First-principles data

1. γ-indium monoselenide (R3m), +2.4% biaxial strain in (10-10), no Poisson relaxation: HSE06+D3 calculated smallest direct gap 1.166 eV, strain energy 5.023 meV atom⁻¹, mean in-plane stress σ∥ (positive = tensile) 1.028 GPa [experiment: unstrained InSe (rhombohedral, R3m): smallest direct gap 1.35 eV]
2. Cs2PtF6 (Fm-3m), on the lattice of Cs2NiF6: vdW-DF calculated smallest direct gap 2.562 eV